Computed values

r2SCAN run on YSF [P-6m2] finished: ε(0) = 17.1
PET-OMAD-S (machine-learned potential) run on K2Pd3Te4 [Fmmm] finished: Debye temperature from elastic wave velocities = 123.5 K
optB86b-vdW run on Be2SnSiP4 [I-4], +3% biaxial strain in the (001) plane, other dimensions held finished: strain energy = 18.88 meV atom⁻¹, average of the two in-plane principal stresses (tension taken as positive) = 5.214 GPa
HSE06 run on Ru₂ZrGe [P4/mmm, No. 123] (remark: doubtful: the cell and its end members may not have kept one structure) finished: energy of mixing ΔE_mix (reference states: RuGe and RuZr, both in space group Pm3̄m) = -128.9 meV atom⁻¹
TASK run on LuCuOS [P4/nmm, No. 129], at 5 gigapascals finished: computed energy gap = 2.70 eV
PBEsol run on NiZrF₆ [Fm3̄m, No. 225], (001) biaxial strain, ε = +0.75% finished: maximum local spin moment = 1.714 μ_B, strain energy = 1.291 meV atom⁻¹, average of the two in-plane principal stresses (tension taken as positive) = 1.702 GPa
DD-RSH-CAM run on BeCd₂O₃ [Imm2, No. 44], (001) biaxial strain, ε = -0.8% finished: computed minimum direct energy gap = 2.918 eV
r2SCAN run on Cu₂ZnSnS₂Se₂ [C2, No. 5] (remark: without LO-TO splitting) finished: maximum zone-center phonon frequency (no LO-TO splitting) = 325 cm^-1
PBEsol run on NaIrS₂ [P3m1, No. 156] finished: min. optical phonon freq. at Γ (imag. as negative) = 103.8 cm^-1
OFR2 run on In₄AsP₃ [Pm3̄m, No. 221], uniaxially strained by +1% along [110] finished: near-Fermi-level density of states (DOS, window half-width ≈ 0.2 eV) = 0.584 states/eV per atom, strain energy = 0.399 meV atom⁻¹, stress along the uniaxial loading direction (positive for tension) = 0.830 GPa
PBEsol run on Fe₂Co [P3̄m1, No. 164], (0001) biaxial strain, ε = -3% finished: near-Fermi-level density of states (DOS, window half-width ≈ 0.2 eV) = 0.563 states/eV per atom, spin polarization near the Fermi level = -3.29 %, maximum local spin moment = 2.658 μ_B, strain energy = 31.62 meV atom⁻¹, average of the two in-plane principal stresses (tension taken as positive) = -15.63 GPa
PET-MAD-S 1.6 (machine-learned potential) run on MgIr₂ZnGa₂ [P3̄m1, No. 164] finished: min. optical phonon freq. at Γ (imag. as negative) = 82.04 cm^-1